First-principles data

With BEEF-vdW, we obtain for monoclinic Bi₃S₂Sb₂ (space group #12) a volume of 32.1 Å³/atom. With PBEsol+DMFT, we obtain for hexagonal MoS₆V₂ (space group #187) a largest lasting moment of a d shell in the paramagnet of 0.474 μB, a largest instantaneous moment of a d shell of 1.797 μB and a mass enhancement of the quasiparticles of 1.488. With r2SCAN-L, we obtain for cubic CaCo₄Mg (space group #216) a magnetic moment of 0.94 μB/atom. Calculations on Cu9In2Ge (space group P4/mmm) with r2SCAN+SOC yield a volume of 13.3 Å³/atom. With r2SCAN+D3(BJ), we obtain for monoclinic C₁₀H₂Cl₂O₂S₂ (space group #15) a volume of 13.9 Å³/atom. Calculations on triclinic AgCu₃Pb₂Te₆ (space group #1) ([001] axis strained uniaxially by +3%) with DFT-PBEsol yield a volume of 30.2 Å³/atom. With OFR2, we obtain for orthorhombic Rh₂Ta (space group #62) (remark: doubtful: it includes the strain energy of another functional's geometry) a formation energy of -0.56 eV/atom. Calculations on monoclinic Li₃O₄U (space group #13) with mBEEF (remark: doubtful: it includes the strain energy of another functional's geometry) yield a formation energy of -2.74 eV/atom.